Computed values

When BeGeP2 (I-42d, #122) is calculated with DFT (r2SCAN), the ΔE_f is -0.34 eV per atom.

When Mn3Co4Ge6 (Cmm2, #35) is calculated with r²SCAN+DMFT at 600 K with a fixed double counting, the DMFT magnetic-ion character of the band-edge states (lesser of the two edge values, 0 if there is no gap or a broad band defines it) is 0.00 % and the mean long-time local moment on manganese in dynamical mean-field theory is 2.48 Bohr magnetons.

We ran DFT (r2SCAN) on Ti2Si2O7 (C2/m, #12) and found that its ΔE_f is -3.05 eV per atom.

When the (10-17) surface of SrZr(BO3)2 (R-3, #148) is calculated with DFT (r2SCAN) (remark: perhaps lowered by a distortion), the surface energy is 0.79 J/m^2.

We ran r²SCAN+U+rVV10 on MgCo4(TeO3)4Cl2 (C2/c) and found that its shear modulus G is 25 GPa and its Young's modulus (Y) is 63 GPa.

When ZrFe6Ge6 (P6/mmm, #191) is calculated with PBEsol+DMFT at 600 K with a fixed double counting, paramagnetic, the gap in the paramagnetic DMFT spectral function is 0.0 eV, the effective mass enhancement from dynamical mean-field theory is 2.81, the electronic specific heat coefficient γ per formula unit from dynamical mean-field theory is 224.2 mJ/(mol K²), the max. local √⟨m_z²⟩ (DMFT) is 2.04 Bohr magnetons and the max. long-lived local moment m_z (DMFT, PM phase) is 1.20 Bohr magnetons.

We ran the RPA on the spins' coupling (on r²SCAN+U's orbitals) on RaCaFe4O7 (Cc, #9) and found that its E_AFM − E_FM (RPA) is -141 meV per magnetic atom.

We ran revTPSS on Co3Si (P63/mmc) and found that its atomic volume is 10.1 Å³ per atom.

When Ti3GaC (Cmcm, #63) is calculated with DFT (r2SCAN), the bulk modulus B_0 is 157 GPa.

When L12 MnNi3 (Pm-3m, #221) is calculated with DFT (r2SCAN), the shear modulus G is 100 GPa and the Young's modulus (Y) is 256 GPa.

When the (110) surface of Sr5Mn5O13 (P4/m) is calculated with HSE06, as a correction to r²SCAN, the ionization potential from the HSE06 hybrid functional is 4.22 eV and the electron affinity (EA) from the HSE06 hybrid functional is 2.24 eV.

We ran DFT (r2SCAN) on the (10-10) surface of ZrNbGa (P63/mmc, #194) and found that its surface energy is 2.13 J/m^2.